Computed values

HSE06 predicts that the silicon vacancy (V_Si) in 3C-SiC (F-43m, #216) (3C polytype, charge +1, spin 1/2, about C2v symmetry, nucleus: C with 4 Si at 1.88 to 1.89 Å, 2.93 Å from the atom with the most spin, mean of 2 alike) (remark: a lower, rearranged state exists; the state is in doubt; may be spin-contaminated) has a ¹³C isotropic hyperfine parameter a_iso of 16.4 MHz, a dipolar part of the ¹³C hyperfine interaction, (A∥ − A_iso)/2 of 4.21 MHz, a net spin within the atom's Voronoi cell of 0.039 electrons, a s-orbital spin population in the atom's PAW sphere of 0.003 electrons and a spin-up minus spin-down p occupation in the atom's PAW sphere of 0.022 electrons.